orthorhombic Cu3AgO2 in Cmce ([100] axis strained uniaxially by -2%) was studied in CHGNet 0.3.0 (machine-learned potential), where its mean atomic volume equals 14.4 A^3/atom.
Within DFT-r2SCAN, a 2D form of ordered SnS1.25Se0.75 (+4.8% in-plane biaxial strain) (remark: doubtful) is found to have an IP of 6.82 eV.